PBEsol predicts that Ti2FeIr(110) (space group Fm-3m) (film 4.3 angstroms in thickness) has a specific surface energy of 2.30 J m⁻².

HSE12s predicts that HfNbTi3C5(110) (space group I4mm) (film 6.6 angstroms in thickness) (remark: doubtful: it includes the strain energy of another functional's geometry) has a specific surface energy of 1.75 J m⁻².

r²SCAN gives the (100) surface of Co2Pt (space group C2/m) (15.4 Å film) a specific surface energy of 2.22 J m⁻².

HSE06 predicts that Ba5Mg(110) (space group P4/mmm) (film 9.2 angstroms in thickness) (remark: doubtful: it includes the strain energy of another functional's geometry) has a specific surface energy of 0.31 J m⁻².

r²SCAN gives Cd2SeTe(110) (space group Pmn21) (film 8.0 angstroms in thickness) a specific surface energy of 0.54 J m⁻².

r²SCAN predicts that IrCuO4(110) (space group I41md) (film 4.4 angstroms in thickness) has a specific surface energy of 1.19 J m⁻².

r2SCAN+SOC gives HfPd2In(110) (space group P4/mmm) (film 9.5 angstroms in thickness) (remark: doubtful: it includes the strain energy of another functional's geometry) a specific surface energy of 1.18 J m⁻².

r2SCAN+SOC predicts that RhPt2Ga2(10-11) (space group P-3m1) (film 8.8 angstroms in thickness) has a specific surface energy of 1.54 J m⁻².

PBEsol gives KPrTe4(100) (space group P4/nbm) (film 10.2 angstroms in thickness) a specific surface energy of 0.45 J m⁻².

r²SCAN gives TaRh8(110) (space group I4/mmm) (film 11.4 angstroms in thickness) a specific surface energy of 2.41 J m⁻².

r²SCAN gives Ti2CSb(10-10) (space group P63/mmc) (film 8.3 angstroms in thickness) a specific surface energy of 2.24 J m⁻².

MACE-MPA-0 (machine-learned potential) gives RhIn2(101) (space group I4/mcm) (film 6.4 angstroms in thickness) (remark: doubtful: the cells may differ in a second way, such as a distortion that only some of them made, so their differences needn't come from the stated change) a specific surface energy of 0.78 J m⁻².

r²SCAN gives the (101) surface of Cs2RuO2Cl4 (space group I4/mmm) (11.6 Å film) a specific surface energy of 0.08 J m⁻².

MACE-MPA-0 (machine-learned potential) gives Ni3CuAl2(100) (space group Cmmm) (film 6.9 angstroms in thickness) a specific surface energy of 2.13 J m⁻².

PBEsol gives Pt3CuAl6(11-20) (space group P3m1) (film 8.4 angstroms in thickness) a specific surface energy of 1.52 J m⁻².

PET-OMAD-S (machine-learned potential) gives Pd3AgCu2(10-10) (space group P-3m1) (film 7.1 angstroms in thickness) a specific surface energy of 1.68 J m⁻².